First-principles data

1. Sr$_{3}$Pd$_{6}$Sn$_{3}$As$_{2}$P (Fmm2): SOGGA (remark: doubtful: it includes the strain energy of another functional's geometry) energy relative to the composition-weighted average of SrPd$_{2}$SnP and SrPd$_{2}$SnAs in their I4mm forms -3.373 meV atom⁻¹